Calculated properties

When the reaction Si3H8* → SiH3SiHSiH3* + H* on Si-terminated C54-TiSi2(111) precovered with 8.8 Br per nm² (1.36 nm² cell) is calculated with harmonic transition-state theory on rev-vdW-DF2 (remark: this method missed its lab check on clean surfaces' barriers; the layer has a lower arrangement that the search missed; the surface itself rearranges; counts from the reactant's rearranged layer; the top may be too high, as its layer is in a higher form than the reactant's; the search may have missed a lower arrangement of the layer; may include a further rebuilding of the surface; the layer is metastable), the log10 of the reactive uptake coefficient at 300 °C, excluding site blocking by the layer is -19.5.

We ran harmonic transition-state theory on r2SCAN+rVV10//rev-vdW-DF2 on the reaction RhH(PF3)4* → Rh(PF3)4* + H* on Rh(111) precovered with 5.7 CO per nm² (1.57 nm² cell) (remark: the same calculation in rev-vdW-DF2 missed its lab check on clean surfaces' barriers; any barrier to entering the layer is left out; the slab's lower magnetic state isn't used; may be too fast, as any rise to the separated fragments isn't counted) and found that its log10 of the reactive uptake coefficient at 300 °C, excluding site blocking by the layer is 0.0.